DFT results

Rb2Ni2TeO6 (No. 12) (300 K) was studied in r2SCAN+U, where its cubic anharmonicity of the forces at classical thermal amplitudes as a percentage of the harmonic term equals 15, its percent 4-phonon contribution to τ⁻¹ of heat-carrying phonons equals 8 and its Wigner coherence term as a percentage of total κL equals 6.